Formula; Space group; Case; Theory; Remark; Result
AlB2-type hafnium diboride; -; Br on the B site, 1 of 16 replaced; HSE06; doubtful: the cell, or its vacuum, may be too small for this result; DOS within ~0.4 eV of E_F 0.146 states/eV per atom
Nb5Si3; P63/mcm; Ga substituting for Si, 1 in 12; r2SCAN+SOC; doubtful: the cells may differ in a second way, such as a distortion that only some of them made, so their differences needn't come from the stated change; DOS within ~0.4 eV of E_F 0.576 states/eV per atom
Zr5Pb3Sn; #193; Al on the Sn site, 1 of 4 replaced; LAK; -; DOS within ~0.4 eV of E_F 0.562 states/eV per atom
CrCuAl; P4/nmm; neutral Al-on-Cu antisite, 24-atom cell; HSE06; -; DOS within ~0.4 eV of E_F 0.315 states/eV per atom
Mn5PtNi6; #47; -; r2SCAN; doubtful: it relaxed to a cell whose proportions differ from the given one's by over 8%; "DOS within ~0.4 eV of E_F 0.571 states/eV per atom; spin polarisation in the vicinity of the Fermi level -41.93 %; largest on-site spin moment 3.808 μ_B"
SrZnGa; #44; neutral Ga vacancy, 24-atom host supercell; HISS; -; DOS within ~0.4 eV of E_F 0.378 states/eV per atom
Sc3AgAl3Ge2; #157; neutral Al-on-Sc antisite defect, 27-atom host supercell; SOGGA; -; DOS within ~0.4 eV of E_F 0.489 states/eV per atom
WPt6In; P4/mmm; neutral Pt vacancy (next to 4 In and 8 Pt), 32-atom cell; PBEsol; -; DOS within ~0.4 eV of E_F 0.641 states/eV per atom